First-principles data

ZnWN2 (P63/mmc), -1.5% biaxial strain in the (10-10) plane | MGGAC | calculated bandgap energy: 0.73 eV
Ge2MnTe4 (C2/m) | MGGAC | calculated bandgap energy: 0.00 eV
PbHg3S4 (I-42m) | r²SCAN | calculated bandgap energy: 1.17 eV
SnHfS2Se2 (C2), on the lattice of SnPtS2Se2 | HISS | calculated bandgap energy: 0.00 eV